- tetragonal (P42/nmc) phase of ZrO₂ doped with Ag on 6.25% of cation sites, with 4.69% of the O sites vacant for charge compensation, fully relaxed, single Zr₃₀Ag₂O₆₁ SQS: r²SCAN+rVV10 ECN(Ag) 5.0, mean bond length around Ag 2.384 Å, ECN(Zr) 6.6, mean bond length around Zr 2.148 Å, ECN(O) 3.4, mean bond length around O 2.154 Å